First-principles data

crystal & system & method & remark & result \\
\hline
Co(0001) (clean surface) & C atom (in C7H10Pt; bonded to H, 2 C and Pt) of reacted Pt(MeCp)Me3 (split into C7H10Pt (on Co) and 2 × CH3 (on Co)), coverage 1.19 per nm² & r2SCAN ΔSCF on r2SCAN+rVV10 geometries & not checked against measurements; other products may be lower & core-level C 1s binding-energy shift (relative to C bonded to H, 2 C and Pt in gaseous Pt(MeCp)Me3, 1.43, 1.43 and 2.33 Å from its heavy neighbours, after adding the adsorbate-free surface's work function) -0.78 eV; initial-state part of the C 1s shift (relative to C bonded to H, 2 C and Pt in gaseous Pt(MeCp)Me3, 1.43, 1.43 and 2.33 Å from its heavy neighbours, after adding the adsorbate-free surface's work function) 1.61 eV; final-state (screening) part of the C 1s shift (relative to C bonded to H, 2 C and Pt in gaseous Pt(MeCp)Me3, 1.43, 1.43 and 2.33 Å from its heavy neighbours, after adding the adsorbate-free surface's work function) -2.39 eV \\
bromellite (beryllium oxide) & B_O & hybrid DFT (HSE06) & this charge state isn't settled & distance from the B atom to its nearest neighbour, Be (charge 0) 1.85 Å; displacement of the B atom from the lattice site (charge 0) 0.01 Å; distance from the B atom to its nearest neighbour, Be (charge -1) 1.78 Å; displacement of the B atom from the lattice site (charge -1) 0.02 Å; distance from the B atom to its nearest neighbour, Be (charge -2) 1.73 Å; displacement of the B atom from the lattice site (charge -2) 0.07 Å \\